Simulation summary

MnFe2Ni3 [P4/mmm] by PBEsol -> density of states within about 0.4 eV of the Fermi level 1.055 states/eV per atom, spin polarisation near the Fermi level 7.56 %, largest spin moment on one atom 2.516 μB